Calculated properties

tetragonal Pb2ZrTiO6 (space group P4mm) (+1.2% biaxial strain in the (001) plane) was studied in PET-OMat-S (machine-learned potential), where its mean atomic volume equals 14.2 Å3/atom.
Within BLYP, a 2D form of HfSe2 (-0.5% biaxial strain in its plane) is found to have an electron affinity of 5.15 eV.
Within r2SCAN, tetragonal Ge2Si (space group I-4m2) (remark: without LO-TO splitting) is found to have a top zone-centre optical mode of 408 1/cm.
Within rev-vdW-DF2, trigonal ordered MoS1.5Te0.5 (space group P3m1) (P3m1 order with 14% unlike pairs) is found to have an a-axis lattice constant of 3.255 Å, a unit cell dimension c of 12.74 Å, a density of 5.905 g/cm3 and a mean nearest-neighbor separation of 2.470 Å.
Within PET-OMat-S (machine-learned potential), monoclinic TaMo7 (space group P2/m) is found to have a mean atomic volume of 16.1 Å3/atom.
orthorhombic VReO3F2 (space group Cmcm) was studied in PBE+U, where its heat of formation equals -2.37 eV atom⁻¹.
Within rSCAN, ScAlN2 (space group P4/mmm) is found to have a bulk modulus B0 of 234 GPa.
Within PBE+D3(BJ), tetragonal MgCdZn6S8 (space group P-42m) (remark: without LO-TO splitting) is found to have a top zone-centre optical mode of 392 1/cm.
Within LDA, trigonal GaIn2P2As (space group P3m1) is found to have a CBM effective mass of 0.03 m0.
orthorhombic SnSi2 (space group Imm2) (+3.38% shear strain between [010] and [001]) was studied in rev-vdW-DF2 (remark: doubtful: the k-points may have missed a band edge, or a crossing of bands), where its CBM effective mass equals 0.20 m0.
trigonal In2GaSbAs2 (space group P3m1) was studied in PET-OMAD-S (machine-learned potential) (remark: without LO-TO splitting), where its top zone-centre optical mode equals 238 1/cm.
hexagonal TaInS2 (space group P-6m2) (+1% uniaxial strain along [1-100]) was studied in PET-OMAD-S (machine-learned potential), where its mean atomic volume equals 20.2 Å3/atom.
MgS2 (space group R-3m) (started as C2/m) was studied in revPBE+D4 (remark: doubtful), where its total (electronic + ionic) dielectric constant equals 8.7.
Within PET-OMat-S (machine-learned potential), NbTa3Si4 (space group Pmmm) is found to have a mean atomic volume of 16.0 Å3/atom.
Within PBEsol, orthorhombic VTiGe2 (space group Cmmm) (on the lattice of HfTiGe2) is found to have a density of states within about 0.2 eV of the Fermi energy of 0.917 states/eV per atom and a Fermi-surface average of vF of 2.539 10⁵ m/s.
Within PBEsol, tetragonal TaAs2 (space group I4/mmm) is found to have an elastic constant C13 of 93.28 GPa, an elastic constant C33 of 282.5 GPa, an elastic constant C44 of 79.60 GPa, a polarization-averaged intraband plasma energy of 8.232 eV, an unscreened plasma energy in the basal plane of 8.347 eV and an unscreened plasma frequency along c of 7.999 eV.